β-Si3N4(0001) (6.0 NH2/nm², 6.0 NH/nm²), Ir atom (in C10H14IrO4; bonded to 4 O, and to 2 N of the surface) of the adsorbed product of the step N-H* + Ir(acac)3 → N-Ir(acac)2* + Hacac, at a coverage of 0.67/nm² by r²SCAN+rVV10 (remark: the product may have lower forms) → d_min(Ir–O) 2.01 angstrom, distance from Ir to its farthest bonded O neighbor 2.06 angstrom, distance from Ir to the nearest surface N atom 2.08 angstrom, longest Ir–N bond length to the surface 2.19 angstrom, height along the surface normal, measured from the adsorbate-free slab's topmost heavy atom 1.6 angstrom
hydroxylated alpha-phase Al2O3 (0001) with 15.3 × 10¹⁴ bridging OH groups per cm², Ir atom (in C10H14IrO4; bonded to 3 O, and to 3 O of the surface) of the adsorbed product of the step O-H* + Ir(acac)3 → O-Ir(acac)2* + Hacac, at a coverage of 0.73/nm² by r²SCAN+rVV10 (remark: the product may have lower forms) → d_min(Ir–O) 1.99 angstrom, distance from Ir to its farthest bonded O neighbor 2.05 angstrom, distance from Ir to the nearest surface O atom 2.03 angstrom, longest Ir–O bond length to the surface 2.09 angstrom, height along the surface normal, measured from the adsorbate-free slab's topmost heavy atom 1.4 angstrom